First-principles data

At the DFT-PBE level, a PtPdSi$_{2}$(010) slab [Pmc2$_{1}$] (18.2 Å film) shows a vacuum work function of 4.77 eV.
At the DFT-PBE level, a CSi$_{2}$(010) slab [C2/m] (9.7 Å film) shows a vacuum work function of 4.54 eV.
According to DFT-r2SCAN, the (100) surface of YSc2In2N5 [C2/m] (9.4 Å film) has a vacuum work function of 5.07 eV.
According to BLYP, a WMoC$_{2}$(11-20) slab [P-6m2] (7.2 Å film) has a vacuum work function of 3.90 eV.
At the DFT (LDA) level, a 2D sheet of Hf$_{3}$S$_{2}$Se$_{2}$Te$_{2}$ [C2/m] (1 layer) shows a vacuum work function of 5.21 eV.
At the DFT-PBEsol level, a RuVO$_{4}$(100) slab [Cmmm] (6.5 Å film) shows a vacuum work function of 5.20 eV.
At the DFT (LDA) level, a 2D sheet of FeNiI$_{4}$ [P2$_{1}$/m] (1 layer) shows a vacuum work function of 5.36 eV.
According to DFT-r2SCAN, a SrSnP(100) slab [P4/nmm] (10.8 Å film) has a vacuum work function of 3.57 eV.
According to DFT-PBEsol, a MnCoS$_{2}$(10-10) slab [P-3m1] (8.5 Å film) has a vacuum work function of 5.12 eV.
At the DFT-PBE level, an YbZrSi$_{2}$(010) slab [Amm2] (4.1 Å film) shows a vacuum work function of 3.56 eV.
According to DFT (LDA), a Cu$_{3}$Sn(0001) slab [P6$_{3}$/mmc] (8.5 Å film) (remark: doubtful) has a vacuum work function of 4.80 eV.
At the DFT (LDA) level, a thin (001)-oriented layer of nickel monosilicide (about 11 Å thick, with Ge for the outermost Si) shows a vacuum work function of 4.37 eV.